We ran r2SCAN+rVV10 on NH4(HF)4F [I41/a] (remark: without LO-TO splitting) and found that its top zone-centre optical mode is 3420 cm⁻¹.
We ran r²SCAN on Ba2Cu2SeSF2 [P4mm, #99] (remark: without LO-TO splitting) and found that its top zone-centre optical mode is 289 cm⁻¹.
We ran r²SCAN on RbNaTiO3 [C2/c, #15] (remark: without LO-TO splitting) and found that its top zone-centre optical mode is 813 cm⁻¹.
When YMnInSe3 [P21/m, #11] is calculated with r2SCAN+rVV10 (remark: without LO-TO splitting), the top zone-centre optical mode is 249 cm⁻¹.
We ran r²SCAN on HfRh3B [Pm-3m] (remark: without LO-TO splitting) and found that its top zone-centre optical mode is 563 cm⁻¹.
When cubic TlMnCl3 is calculated with r2SCAN+U+rVV10 (remark: has imaginary modes; without LO-TO splitting), the top zone-centre optical mode is 271 cm⁻¹.
When Ba5Ta2O10 [Cmc21] is calculated with r²SCAN (remark: has imaginary modes; without LO-TO splitting), the top zone-centre optical mode is 802 cm⁻¹.
When BaCaSi [P4/nmm] is calculated with r²SCAN (remark: without LO-TO splitting), the top zone-centre optical mode is 231 cm⁻¹.
When Ba4SnF10 [I4/m] is calculated with r²SCAN (remark: has imaginary modes; without LO-TO splitting), the top zone-centre optical mode is 309 cm⁻¹.
We ran r²SCAN on HgZn3S4 [Pmn21] (remark: without LO-TO splitting) and found that its top zone-centre optical mode is 333 cm⁻¹.
We ran r²SCAN on Ti3MoN4 [Pm-3m, #221] (remark: has imaginary modes; without LO-TO splitting) and found that its top zone-centre optical mode is 542 cm⁻¹.
When B2 PdCu is calculated with r²SCAN (remark: without LO-TO splitting), the top zone-centre optical mode is 214 cm⁻¹.
When double perovskite Ba2SmSbO6 is calculated with r²SCAN (remark: has imaginary modes; without LO-TO splitting), the top zone-centre optical mode is 764 cm⁻¹.
When vacancy-ordered double perovskite Cs2TcCl6 [Fm-3m, #225] is calculated with r2SCAN+rVV10 (remark: without LO-TO splitting), the top zone-centre optical mode is 327 cm⁻¹.
When Sr7H12Cl2 [P-6, #174] is calculated with r²SCAN (remark: without LO-TO splitting), the top zone-centre optical mode is 1084 cm⁻¹.
When Fr2AgCmCl6 [Fm-3m] is calculated with r2SCAN+rVV10 (remark: without LO-TO splitting), the top zone-centre optical mode is 296 cm⁻¹.
When C2H5Cl3O [Pca21, #29] is calculated with r2SCAN+rVV10 (remark: without LO-TO splitting), the top zone-centre optical mode is 3281 cm⁻¹.
We ran r²SCAN on BaPr2PdO5 [P4/mbm] (remark: without LO-TO splitting) and found that its top zone-centre optical mode is 683 cm⁻¹.
When BaMn2F6 [P-31m, #162] is calculated with r2SCAN+U (remark: without LO-TO splitting), the top zone-centre optical mode is 412 cm⁻¹.
We ran r²SCAN on NbO2 [P-1] (remark: without LO-TO splitting) and found that its top zone-centre optical mode is 709 cm⁻¹.
When CaHAsO4·2H2O [Cc, #9] is calculated with r2SCAN+rVV10 (remark: without LO-TO splitting), the top zone-centre optical mode is 3575 cm⁻¹.
We ran r²SCAN on LiBrO4·H2O [C2/c, #15] (remark: without LO-TO splitting) and found that its top zone-centre optical mode is 3664 cm⁻¹.
When LuTiO3 perovskite is calculated with r2SCAN+U (remark: without LO-TO splitting), the top zone-centre optical mode is 642 cm⁻¹.
We ran r2SCAN+rVV10 on Ba2MgGa2As4 [C2/m, #12] (remark: without LO-TO splitting) and found that its top zone-centre optical mode is 273 cm⁻¹.